Calculations on K2CuTaO4 (space group No. 123) with hybrid DFT (HSE06) yield a calculated smallest direct band-gap energy Eg,dir of 3.36 eV and a bandgap calculated with spin–orbit coupling (SOC) of 3.12 eV.
Calculations on Na2TeO3 (space group No. 9) with r2SCAN+rVV10 yield a calculated smallest direct band-gap energy Eg,dir of 3.56 eV.
Calculations on scheelite-type AgReO4 with hybrid DFT (HSE06) yield a calculated smallest direct band-gap energy Eg,dir of 3.73 eV.
With hybrid DFT (HSE06), we obtain for NbSeBr3 (space group No. 176) a calculated smallest direct band-gap energy Eg,dir of 1.53 eV.